Simulation summary

According to r2SCAN meta-GGA, P substituting for Ni at the Σ5 (210)[001] symmetric tilt grain boundary in CsCl-type NiAl (1.36 solute atoms per nm²) (remark: not checked against measurements) has a segregation energy from the same sort of site in bulk NiAl (negative if bound) at the most stable site of -1.49 eV.